DFT results

With r²SCAN+rVV10, we obtain for a C atom (bonded to H, 2 C and N; one of 2 alike) of intact adsorbed SiH3(NiPr2) on clean AlN(101̄0) surface (1.08 nm⁻² coverage) (remark: at best metastable, as a reacted form is lower) a carbon–hydrogen bond length of 1.09 Å, a C-C bond distance of 1.52 Å, a carbon–nitrogen bond length of 1.53 Å and a height h above the top non-H atom of the adsorbate-free slab of 2.9 Å. With r²SCAN+rVV10, we obtain for a C atom (in C2H6GaO3; bonded to 3 H and O) of the adsorbed product of the step O-GaMe2* + O3 → O-GaMe(OOOMe)* (earlier: GaMe3 binds at O-H and loses Me as CH4) on (101) surface of α-cristobalite SiO₂ with a single-silanol density of 4.9 nm⁻² (0.61 nm⁻² coverage) (remark: the product may have lower forms) a carbon–hydrogen bond length of 1.09 Å, a carbon–oxygen bond length of 1.42 Å and a height h above the top non-H atom of the adsorbate-free slab of 1.2 Å.